HSE run on monoclinic Pt2SnO6 (No. 14) finished: computed band gap = 2.15 eV